Benchmark for ScCo2Al (Fm-3m)

Lattice constant a. Calculations give 5.892 Å with PBEsol. Experiment gives 5.96 Å (L2_1).